Calculated properties

Task: estimate the r2SCAN meta-GGA result for Al in place of Ga with additional F near the interface of amorphous SiO2 atop amorphous InGaZnO4 in model 2 (4.1 Å from interface 1 on the amorphous InGaZnO4 side) (remark: one site in one model; not checked against measurements).
Answer: binding energy (positive if bound) relative to a free F atom (charge 0 before and after) 2.22 eV

Q: What does HISS give for a regular Si-Si bond with added F near the interface of SiO2 on Si(001) (0.2 Å from interface 2 on the amorphous SiO2 side) (remark: one site in one model; not checked against measurements)?
A: The binding energy (positive if bound) relative to a free F atom (Fermi level at the VBM of Si) is 4.38 eV and the binding energy (positive if bound) relative to a free F atom (Fermi level at mid-gap of Si) is 3.67 eV.

Task: estimate the HISS result for V_O with added F near the a-Al2O3/a-InGaZnO4 interface (5.1 Å from interface 1 on the amorphous Al2O3 side) (remark: one site in one model; not checked against measurements).
Answer: binding energy (positive if bound) relative to a free F atom (charge +1 before and after) 7.38 eV